amorphous SiO2 of ordinary density, built by bond switching, one CH4 molecule, at one cell's bottleneck, in a ring of 7 Si and 7 O atoms, centred 2.22 Å from the nearest atom of the undisturbed glass, closest contact H to O 2.11 Å; PBE0-D3(BJ) on r2SCAN+rVV10 geometries (remark: not checked against measurements; the glass is a bond-switching model); barrier to permeation (highest point of the easiest path through the glass, relative to the free gas): 1.70 eV; barrier to diffusion (highest point of the easiest path through the glass, relative to the lowest site): 2.06 eV